Computed values

| formula | symmetry | method | C13 [GPa] | C33 [GPa] | C44 [GPa] | ν_VRH | longitudinal sound speed in the polycrystalline material [km s⁻¹] | S-wave velocity of the polycrystalline material [km s⁻¹] |
|---|---|---|---|---|---|---|---|---|
| Na5BrI4 | I4/mmm | GGA-PBEsol | 7.86 | 37.17 | 7.16 | 0.270 | 2.865 | 1.609 |